DFT results

crystal; space group; system; method; total energy per atom referenced to zero strain [meV/atom]; mean in-plane stress (negative in compression) [GPa]
Ni2Cu; P-3m1; +1.5% biaxial strain in the (0001) plane; EAM (force field); 5.055; 4.572
Ag3Au8; #12; (001) biaxial strain, ε = -3%; PET-MAD-S 1.6 (machine-learned potential); 9.831; -3.031